Simulation summary

We ran r2SCAN with spin–orbit coupling on SrPdSn3 (#107) (r²SCAN geometry) and found that its areal ballistic conductance for transport normal to the (001) plane is 0.305 ×10¹⁵ S/m², its areal ballistic conductance for transport normal to the (100) plane is 0.389 ×10¹⁵ S/m², its areal ballistic conductance for transport normal to the (110) plane is 0.387 ×10¹⁵ S/m², its areal ballistic conductance for transport normal to the (101) plane is 0.384 ×10¹⁵ S/m² and its areal ballistic conductance for transport normal to the (111) plane is 0.384 ×10¹⁵ S/m².
We ran TASK on ZrCo3B2 (#191) (remark: not checked against measurements; the lattice has imaginary phonons at 295 K in one or more functionals) and found that its areal ballistic conductance for transport normal to the (0001) plane is 1.01 ×10¹⁵ S/m², its areal ballistic conductance for transport normal to the (10-10) plane is 0.397 ×10¹⁵ S/m², its areal ballistic conductance for transport normal to the (11-20) plane is 0.393 ×10¹⁵ S/m², its areal ballistic conductance for transport normal to the (10-11) plane is 0.876 ×10¹⁵ S/m² and its orientation-averaged ballistic conductance per unit area is 0.661 ×10¹⁵ S/m².
When LuPtGa (Pnma) (r2SCAN structure, axes b < a < c) is calculated with DFT (r2SCAN), the areal ballistic conductance for transport normal to the (001) plane is 0.390 ×10¹⁵ S/m², the areal ballistic conductance for transport normal to the (100) plane is 0.594 ×10¹⁵ S/m², the areal ballistic conductance for transport normal to the (010) plane is 0.529 ×10¹⁵ S/m², the areal ballistic conductance for transport normal to the (110) plane is 0.576 ×10¹⁵ S/m², the areal ballistic conductance for transport normal to the (101) plane is 0.544 ×10¹⁵ S/m² and the areal ballistic conductance for transport normal to the (011) plane is 0.503 ×10¹⁵ S/m².
When CaPtP (#26) (r²SCAN geometry, a < c < b setting) is calculated with r2SCAN with spin–orbit coupling (remark: its Fermi surface is small, so slight doping could change this greatly; it has a gap, or nearly one, in some functional, so may be no metal), the areal ballistic conductance for transport normal to the (001) plane is 0.0201 ×10¹⁵ S/m², the areal ballistic conductance for transport normal to the (100) plane is 0.0332 ×10¹⁵ S/m², the areal ballistic conductance for transport normal to the (010) plane is 0.0331 ×10¹⁵ S/m², the areal ballistic conductance for transport normal to the (110) plane is 0.0331 ×10¹⁵ S/m², the areal ballistic conductance for transport normal to the (101) plane is 0.0304 ×10¹⁵ S/m² and the areal ballistic conductance for transport normal to the (011) plane is 0.0268 ×10¹⁵ S/m².
When Zr6PtSb2 (#189) (r²SCAN geometry) is calculated with DFT (PBEsol), the areal ballistic conductance for transport normal to the (0001) plane is 0.718 ×10¹⁵ S/m², the areal ballistic conductance for transport normal to the (10-10) plane is 0.225 ×10¹⁵ S/m², the areal ballistic conductance for transport normal to the (11-20) plane is 0.227 ×10¹⁵ S/m² and the areal ballistic conductance for transport normal to the (10-11) plane is 0.640 ×10¹⁵ S/m².
We ran DFT (r2SCAN) on BaPtSn3 (#107) (r²SCAN geometry) and found that its areal ballistic conductance for transport normal to the (001) plane is 0.287 ×10¹⁵ S/m², its areal ballistic conductance for transport normal to the (100) plane is 0.367 ×10¹⁵ S/m², its areal ballistic conductance for transport normal to the (110) plane is 0.364 ×10¹⁵ S/m², its areal ballistic conductance for transport normal to the (101) plane is 0.364 ×10¹⁵ S/m² and its areal ballistic conductance for transport normal to the (111) plane is 0.363 ×10¹⁵ S/m².
When ScPt2Sn (Fm-3m) (r2SCAN structure) is calculated with DFT (PBEsol) (remark: the lattice has imaginary phonons at 295 K in one or more functionals), the areal ballistic conductance for transport normal to the (001) plane is 0.710 ×10¹⁵ S/m², the areal ballistic conductance for transport normal to the (110) plane is 0.741 ×10¹⁵ S/m² and the areal ballistic conductance for transport normal to the (111) plane is 0.764 ×10¹⁵ S/m².
When La2Rh3Si5 (#72) (r²SCAN meta-GGA geometry, axes labelled b, a, c from longest to shortest) is calculated with hybrid DFT (HSE06), the areal ballistic conductance for transport normal to the (001) plane is 0.354 ×10¹⁵ S/m², the areal ballistic conductance for transport normal to the (100) plane is 0.238 ×10¹⁵ S/m², the areal ballistic conductance for transport normal to the (010) plane is 0.285 ×10¹⁵ S/m², the areal ballistic conductance for transport normal to the (110) plane is 0.271 ×10¹⁵ S/m², the areal ballistic conductance for transport normal to the (101) plane is 0.329 ×10¹⁵ S/m² and the areal ballistic conductance for transport normal to the (011) plane is 0.342 ×10¹⁵ S/m².